Simulation summary

Q: What does r²SCAN on r²SCAN+rVV10 geometries give for 2H-WS2 (P63/mmc) with Se on 6.25% of the S sites (2.3×10²¹ cm⁻³) (bulk layered crystal, periodic array of neutral dopants, at the undoped r2SCAN+rVV10 lattice, no spin-orbit coupling) (remark: not checked against measurements)?
A: The conduction-band velocity normalised to the undoped value, after correction for supercell folding, at the energy to which one electron per dopant would fill the band is 1.04, the unfolded conduction band (CB) weight at the Fermi level for an electron density equal to the dopant density is 99 %, the site-projected CB weight on Se (at the filling level for 1 electron/dopant) is 2.8 % and the percentage contribution of the replaced atom to the undoped conduction band, at the level it would fill to if each dopant gave one electron is 2.6 %.